Calculated properties

Au2SnBi, thin (001)-oriented layer, thickness ≈ 8 Å, indexed as {10-10} in the underlying hexagonal cell, In substituted for the outermost Bi
functional: r2SCAN
workfunction: 4.1 eV

Mg2YCu2Ge2 (R-3m), (11-20) surface, 10.5 Å film
functional: LDA
workfunction: 4.2 eV

CaAuSb, thin (10-10)-oriented layer, thickness ~8 Å, Hg replacing the outermost Au atoms
functional: r2SCAN
workfunction: 4.6 eV

PdAu, thin (100)-oriented layer, film thickness ca. 9 Å, {0001} surface in the underlying hexagonal setting
functional: HSE06
workfunction: 5.3 eV

YInSe3 (R3m, rhombohedral), ultrathin sheet, N = 2 layers
functional: rVV10
remark: doubtful
workfunction: 4.2 eV

IrIn3 (Pnma), (100) surface, 11.2 Å film
functional: r2SCAN
workfunction: 4.4 eV

WRh3 (P63/mmc), (10-11) surface, 15.9 Å film
functional: PBEsol
workfunction: 4.7 eV

Mn2Hg5 (P4/mbm, tetragonal), (100) face, 9.7-Å-thick slab
functional: HSE06
workfunction: 4.0 eV

Nb2Mo3 (P4/mmm), (110) surface, 4.5 Å film
functional: HSE06
workfunction: 4.4 eV

Ti2IrGe2 (P4/mnc, tetragonal), (101) face, 9.6-Å-thick slab
functional: r2SCAN+SOC
workfunction: 4.6 eV

TiNbMo4Ru2 (R-3m, rhombohedral), (11-20) face, 8.8-Å-thick slab
functional: r2SCAN+D3(BJ)-ATM
workfunction: 4.6 eV

TiSi (Cmmm), (100) surface, 9.0 Å film
functional: HSE06
workfunction: 3.9 eV

FePd3Cu (Cmcm, orthorhombic), (100) face, 7.8-Å-thick slab
functional: r2SCAN+rVV10
workfunction: 4.8 eV

ScAuAg (P4/mmm, tetragonal), (110) face, 5.0-Å-thick slab
functional: r2SCAN
workfunction: 3.9 eV

BaPd2Sb2, thin (100)-oriented layer, thickness ≈ 7 Å
functional: HSEsol
workfunction: 3.9 eV

MgPd5Zn2 (I4/mmm, tetragonal), (100) face, 6.1-Å-thick slab
functional: BEEF-vdW
workfunction: 4.8 eV

Sc2Co2Zn (Immm, orthorhombic), (100) face, 9.8-Å-thick slab
functional: PBEsol
workfunction: 3.9 eV

Ca2PtAu (Amm2, orthorhombic), (010) face, 3.9-Å-thick slab
functional: r2SCAN+D3(BJ)-ATM
workfunction: 2.7 eV

MgZrRh (P4/nmm, tetragonal), (100) face, 6.5-Å-thick slab
functional: r2SCAN
workfunction: 3.3 eV

La4RhIn (C2/c, monoclinic), (001) face, 11.2-Å-thick slab
functional: HISS
workfunction: 2.7 eV

CaNiSi2 (P6_3/mmc, hexagonal), (11-20) face, 3.8-Å-thick slab
functional: r2SCAN
workfunction: 3.9 eV

Mg2PdBi (P4/mmm), (110) surface, 7.0 Å film
functional: HSE06
workfunction: 3.9 eV

Ni5As2 (Ibam), (010) surface, 11.2 Å film
functional: BEEF-vdW
workfunction: 4.9 eV

TiRu3Al2 (P-3m1, trigonal), (11-20) face, 8.5-Å-thick slab
functional: AM05
workfunction: 4.4 eV

Co3Pt4Ni2 (C2/m, monoclinic), (100) face, 7.8-Å-thick slab
functional: PBEsol
workfunction: 4.8 eV

ZrAg2 (I4/mmm), (100) surface, 5.3 Å film
functional: r2SCAN
workfunction: 4.0 eV

AgAl3 (P4/nmm), (110) surface, 10.2 Å film
functional: HLE17
workfunction: 5.0 eV

CsMoTeO6 (P312, trigonal), (11-20) face, 8.0-Å-thick slab
functional: PBEsol
workfunction: 5.7 eV

V2Pt3Zn (P4/mmm), (110) surface, 7.7 Å film
functional: PBEsol
workfunction: 4.9 eV

Ta3Nb4 (I4/mmm, tetragonal), (110) face, 11.6-Å-thick slab
functional: HSE06
workfunction: 4.8 eV

Bi3TeSe3 (P2_1/m, monoclinic), (010) face, 10.1-Å-thick slab
functional: PBEsol
workfunction: 4.3 eV

Ca8Y (I4/mmm, tetragonal), (001) face, 10.9-Å-thick slab
functional: LDA
workfunction: 2.6 eV